| Formula | Case | Method | Remark | Result |
|---|---|---|---|---|
| α-cristobalite SiO2(101) with 4.9 OCH3 per nm² | etch step (*O)3Si(OCH3) + HCl(g) → (*O)3SiCl + CH3OH(g) (HCl replacing OCH3), 1.63 nm² cell | HSE06-D3(BJ)//r2SCAN+rVV10 with a ωB97M-V cluster correction | r2SCAN+rVV10 missed its lab check on barriers | activation energy E_a with respect to the adsorbed reactant state 1.28 eV; barrier height relative to the separated reactants 1.00 eV; ΔE‡_rev (adsorbed products → TS) 1.03 eV; effective activation energy E_a,eff (largest rise from any state to any subsequent state, desorption included) 1.28 eV |
| otherwise H-covered Ge(110) | reaction SiH2Br2(g) → SiH2Br* + Br* (dissociative adsorption) at two bonded surface atoms (bare Ge and bare Ge), 1.36 nm² cell | rev-vdW-DF2//r2SCAN+rVV10 | r2SCAN+rVV10 missed its lab check on barriers | energy barrier measured from the adsorbed state 0.36 eV; transition state energy with respect to the isolated reactants -0.01 eV; activation energy for the back reaction 1.46 eV; maximum uphill energy along the reaction pathway, from any state to any later one 0.36 eV |
| β-Si3N4(0001) slab capped with 6.0 OH/nm² and 6.0 NH/nm² | etch step (*N)2(*NH)Si(OH) + HF(g) + H2O(g) → (*N)(*NH)SiF(OH) + *NH + H2O(g) (HF breaking the Si-N back bond (to *N), with H2O as the proton's relay), lateral cell size: 1.50 nm² | r2SCAN+rVV10 | this method missed its lab check on barriers; a higher saddle may lie on the way; the saddle covers only a later part of the step; the surface is metastable, as it has a lower form | activation energy E_a with respect to the adsorbed reactant state 1.31 eV; barrier height relative to the separated reactants 0.00 eV; effective activation energy E_a,eff (largest rise from any state to any subsequent state, desorption included) 1.31 eV |
| OH- and H-passivated Si(100)-2×1 with one of each per dimer, lined up on opposite sides of the dimer row | reaction O-H* + Ti(NMe2)4 → O-Ti(NMe2)3* + HNMe2 (first ligand exchange), computational cell spanning 1.18 nm^2 | RPBE//r2SCAN+rVV10 | r2SCAN+rVV10 missed its lab check on barriers | reaction barrier with respect to the adsorbed initial state 0.01 eV; E_TS relative to the separated reactants 0.97 eV; ΔE‡_rev (adsorbed products → TS) 0.98 eV; overall ΔE‡ including the desorption step (greatest rise from any state to any that follows it) 0.97 eV |